compound & symmetry & case & method & remark & defect formation energy [eV] \\
\hline
ZrTa$_{3}$Nb$_{4}$ & P4/mmm & neutral point defect v$_{\mathrm{Zr}}$, 32-atom host supercell, chemical potentials taken from the elemental phases & rev-vdW-DF2 & doubtful: it includes the strain energy of another functional's geometry & 2.1 \\
TiSn$_{3}$S$_{5}$Se$_{3}$ & P1 & neutral point defect v$_{\mathrm{Sn}}$ (site 1 of 3), 24-atom host supercell, chemical potentials taken from the elemental phases & DFT-r2SCAN & doubtful: it includes the strain energy of another functional's geometry & 3.2 \\
Tl$_{5}$Te$_{2}$Br & I4/mcm & neutral point defect v$_{\mathrm{Tl}}$ (12-fold site), 32-atom host supercell, chemical potentials taken from the elemental phases & MACE-MPA-0 (machine-learned potential) & doubtful: a label or description may not fit the structure that was computed & 0.6 \\
Cs$_{2}$NaAsBr$_{6}$ & Fm$\bar{3}$m & neutral point defect v$_{\mathrm{Br}}$, 30-atom host supercell, chemical potentials taken from the elemental phases & SOGGA11 & doubtful: it includes the strain energy of another functional's geometry & 1.6 \\